Simulation summary

zircon-type ZrSiO₄, v_O, charge +1, spin 1/2, about Cs symmetry, nucleus: Zr with 8 O at 2.11 to 2.29 Å, 3.66 Å from the atom with the most spin; r2SCAN on HSE06 geometries (remark: this charge is never the stable one; the isotropic part is numerically unsure by about 3 MHz; the isotropic part lacks core polarization; in a test radical the isotropic part was over 25% off the all-electron value); a_iso(⁹¹Zr) -14.0 MHz
monoclinic ZrO₂ in P2₁/c, La_Zr–Ti_Zr complex, charge -2, spin 1/2, about C1 symmetry, nucleus: Zr with 7 O at 2.05 to 2.32 Å, 3.55 Å from the atom with the most spin; PBEsol on HSE06 geometries (remark: hardly checked against measurements for such a metal; the isotropic part is numerically unsure by about 3 MHz; the isotropic part lacks core polarization); a_iso(⁹¹Zr) -4.13 MHz
ordered Hf₀.₅Zr₀.₅O₂ in Pc, Al_Hf–F_O complex, polar orthorhombic phase, Hf and Zr in alternate (001) planes, charge -1, spin 1/2, on the O site with 2 Hf and 1 Zr at a mean 2.11 Å, about C1 symmetry, nucleus: Zr with 7 O at 2.04 to 2.30 Å, 3.55 Å from the atom with the most spin; DD-PBE0 on HSE06 geometries (remark: hardly checked against measurements for such a metal; much of the isotropic part may be the PAW potential's error; the isotropic part is numerically unsure by about 3 MHz; the orbital term is left out, and may be large; the isotropic part lacks core polarization); a_iso(⁹¹Zr) -8.99 MHz